First-principles data

brookite (TiO2)_8 containing 2 substitutional Sn at Ti positions, one quasi-random cell, stress-free, space group Pc
functional: HSE06 on r2SCAN+rVV10 geometries
remark: not checked against measurements; the brookite cell's phonons weren't tested
theoretical band gap: 4.2 eV

AlN (wurtzite), Mg content 8.33% and Ti content 8.33% of cation sites, film orientation (0001), +2% biaxial strain, Al40Mg4Ti4N48 simulation cell, one quasi-random structure
functional: LDA
remark: the same calculation in HSE06 missed its lab check
theoretical band gap (counting any defect levels): 1.8 eV

tetragonal (P42/nmc) Hf0.5Zr0.5O2 with Y on 12.5% of the cation sites and Ta on 12.5% of the cation sites, stress-free, one quasi-random Hf12Zr12Y4Ta4O64 cell
functional: HSE06 on r2SCAN+rVV10 geometries
remark: not checked against measurements
theoretical band gap (counting any defect levels): 5.5 eV

5-layer stack of WS2 in AbA CaC BcB CbC BaB stacking, stacking listed bottom to top, anions in uppercase
functional: HSE06 on r2SCAN+rVV10 geometries
remark: not checked against measurements
theoretical band gap: 1.7 eV